Calculated properties

Compound & Space group & System & Method & Remark & Highest phonon wavenumber at q = 0 (without LO–TO splitting) [cm^-1] \\
\hline
Ag2PdTi3 & P4/mmm, no. 123 & - & PBEsol & without LO-TO splitting & 244 \\
CsH2I4K & I422, no. 97 & at 1.5 GPa & r2SCAN & without LO-TO splitting & 827 \\
Pt3V & Pm-3m, no. 221 & -1% uniaxial strain along [111] & HSE06 & without LO-TO splitting & 211 \\
O3Te & Pnnm, no. 58 & - & optPBE-vdW & without LO-TO splitting & 739 \\